{"formula": "KCo4Si8", "sg": "P-3m1", "xc": "r²SCAN", "volume [Å³ per atom]": 15}
{"formula": "LiAl3", "sg": "P63/mmc", "xc": "r²SCAN", "net magnetic moment [μB per atom]": 0.0}
{"formula": "TlGa₃O₆", "sg": "Pna2₁", "xc": "r²SCAN", "density [g/cm³]": 7.47, "energy above competing phases [meV/atom]": 36, "cohesive energy [eV/atom]": 4.49}
{"formula": "Ti₂SnO₆", "sg": "I4₁/amd", "xc": "r²SCAN+U", "net magnetic moment [μB per atom]": 0.0}
{"formula": "PrCuAl3", "sg": "I4mm", "case": "interstitial H", "xc": "r²SCAN", "remark": "4f moments left out", "binding energy of one added H atom [eV]": -0.24, "volume that one added H atom takes up [Å³]": 1.8, "change of the cell's net moment with one H atom added [μB]": 0.00}
{"formula": "ilmenite NaBiO3", "sg": "R-3", "observed": "band gap 2.62 eV", "xc": "HSE", "calculated least direct gap [eV]": 2.76, "calculated band gap with spin-orbit coupling [eV]": 2.70}
{"formula": "Cu₂PtSiSe₄", "sg": "I-42m", "case": "(001) surface", "xc": "RPBE", "adsorption energy of H by RPBE [eV]": -0.34}
{"formula": "Zr₃MoSi₄O₁₆", "sg": "Pmm2", "case": "(010) surface", "xc": "r²SCAN", "surface energy [J/m²]": 1.0}